Calculated properties

Calculations on calcium hexafluorozirconate (CaZrF6) [P42/m, #84] (spin polarization neglected) with r2SCAN yield a ρ of 3.99 g/cm^3 and a cohesive energy of 5.77 eV/atom. With r2SCAN, we obtain for Na2Al2O(BO3)2 [P-31c, #163] a ρ of 2.53 g/cm^3, an energy above the lowest-energy combination of other phases of 11 meV atom⁻¹ and a cohesive energy of 5.97 eV/atom. Experimentally, Na2Al2O(BO3)2 (P-31c) has a density of 2.532 g/cm³ (trigonal, powder, calculated from X-ray cell, X-ray Rietveld refinement). With r2SCAN, we obtain for Mg2InGa [P4/mmm] a ρ of 4.70 g/cm^3, an energy above the lowest-energy combination of other phases of 37 meV atom⁻¹, a cohesive energy of 2.28 eV/atom and a density of states at the Fermi level of 0.33 per eV per atom. With r2SCAN+rVV10, we obtain for SrCaPt [F-43m] a ρ of 5.95 g/cm^3, an energy above the lowest-energy combination of other phases of 47 meV atom⁻¹, a cohesive energy of 4.12 eV/atom and a density of states at the Fermi level of 0.16 per eV per atom. Calculations on SrHgS2 [C2/m, #12] with r2SCAN yield a ρ of 5.10 g/cm^3 and an energy above the lowest-energy combination of other phases of 56 meV atom⁻¹. With r2SCAN, we obtain for LiSr3Pd2H9 [P4/mmm, #123] a ρ of 4.86 g/cm^3, an energy above the lowest-energy combination of other phases of 9 meV atom⁻¹, a cohesive energy of 2.99 eV/atom and a density of states at the Fermi level of 0.07 per eV per atom. With r2SCAN, we obtain for Zr4NbZn3 [Im-3m, #229] a ρ of 7.19 g/cm^3, an energy above the lowest-energy combination of other phases of 41 meV atom⁻¹, a cohesive energy of 4.40 eV/atom and a density of states at the Fermi level of 1.09 per eV per atom. Calculations on Rh3Zn2Al2 [I4/mmm, #139] with r2SCAN yield a ρ of 8.82 g/cm^3, an energy above the lowest-energy combination of other phases of 22 meV atom⁻¹, a cohesive energy of 4.63 eV/atom and a density of states at the Fermi level of 0.14 per eV per atom. Calculations on NaCu2O3 [Pmmn, #59] with r2SCAN yield a ρ of 4.60 g/cm^3, a cohesive energy of 3.86 eV/atom and a density of states at the Fermi level of 0.278 per eV per atom. Calculations on LaIrAs [I41md, #109] with r2SCAN yield a ρ of 10.14 g/cm^3, an energy above the lowest-energy combination of other phases of 56 meV atom⁻¹, a cohesive energy of 5.81 eV/atom and a density of states at the Fermi level of 0.52 per eV per atom. Calculations on ZrAu2Zn [P4/mmm] with r2SCAN yield a ρ of 13.02 g/cm^3 and a cohesive energy of 3.95 eV/atom. Calculations on BaCrS2 [P4/nmm, #129] with r2SCAN+rVV10 yield a ρ of 4.39 g/cm^3, an energy above the lowest-energy combination of other phases of 5 meV atom⁻¹ and a cohesive energy of 4.70 eV/atom. With r2SCAN, we obtain for Au3Zn [I4/mmm, #139] a ρ of 16.38 g/cm^3, an energy above the lowest-energy combination of other phases of 15 meV atom⁻¹, a cohesive energy of 3.07 eV/atom and a density of states at the Fermi level of 0.22 per eV per atom. Calculations on calcium tellurate (CaTeO4) [Pbcn, #60] with r2SCAN yield a ρ of 4.63 g/cm^3, an energy above the lowest-energy combination of other phases of -49 meV atom⁻¹ and a cohesive energy of 4.58 eV/atom. With r2SCAN, we obtain for Ca4BeSi2N6 [Fddd, #70] a ρ of 3.06 g/cm^3 and a cohesive energy of 5.10 eV/atom. Calculations on KNaMg2H6 [Pmma, #51] with PBEsol yield a ρ of 1.63 g/cm^3. With r2SCAN, we obtain for K2Pd3IrTe4 [P-4m2, #115] a ρ of 6.97 g/cm^3, an energy above the lowest-energy combination of other phases of 192 meV atom⁻¹, a cohesive energy of 3.47 eV/atom and a density of states at the Fermi level of 0.81 per eV per atom. Calculations on La3GaN [R-3c, #167] with PBEsol yield a ρ of 6.67 g/cm^3 and a density of states at the Fermi level of 0.58 per eV per atom. Calculations on TbBiNb2O8 [C2] with r2SCAN yield a ρ of 7.36 g/cm^3 and an energy above the lowest-energy combination of other phases of 13 meV atom⁻¹. With r2SCAN, we obtain for NiSeS [P213, #198] a ρ of 5.59 g/cm^3, an energy above the lowest-energy combination of other phases of 18 meV atom⁻¹ and a cohesive energy of 3.74 eV/atom. With r2SCAN+rVV10, we obtain for RbMgSb [P4/nmm] a ρ of 3.83 g/cm^3, an energy above the lowest-energy combination of other phases of -116 meV atom⁻¹ and a cohesive energy of 2.55 eV/atom. Calculations on Cu3Te2Se [Pmmn] with r2SCAN+rVV10 yield a ρ of 6.84 g/cm^3, an energy above the lowest-energy combination of other phases of 11 meV atom⁻¹, a cohesive energy of 3.45 eV/atom and a density of states at the Fermi level of 0.46 per eV per atom. With r2SCAN, we obtain for Sr8Al12O21Te2 [P1, #1] a ρ of 3.32 g/cm^3, an energy above the lowest-energy combination of other phases of 58 meV atom⁻¹ and a cohesive energy of 5.83 eV/atom. Calculations on LiTi2Mo [Fm-3m, #225] with r2SCAN yield a ρ of 5.34 g/cm^3, an energy above the lowest-energy combination of other phases of 204 meV atom⁻¹, a cohesive energy of 4.01 eV/atom and a density of states at the Fermi level of 0.70 per eV per atom.